HF2⁻/NH4⁺ etching of the Si-H bond of the Si(GeH3)3-H cluster (model for SiGe) in water, microsolvated by 3 additional H2O, c(preassociated etchant) = 1 mol/L, associative path | r2SCAN-D4/SMD//B3LYP-D4 (remark: this method missed its lab check; no saddle was found, so a constrained structure stands in for it) | Gibbs energy of the first transition state relative to the separated reactants (Si-F forms and H transfer, 25 °C) 70.0 kJ/mol
amorphous oxide with a metal composition of In:Ga:Zn = 1:3:2, O atom (bonded to 1 In and 2 Ga; 2.75 Å from the defect) at an O vacancy (charge 0; the missing O was bonded to 2 Ga and 2 Zn; nearest metals Zn at 1.5 Å, Ga at 1.5 Å, Zn at 2.3 Å, Ga at 2.3 Å and Ga at 3.5 Å) | HSE06 on r2SCAN geometries (remark: such values missed their lab check; a learned potential made the glass) | quadrupole coupling C_Q of ¹⁷O 5.14 MHz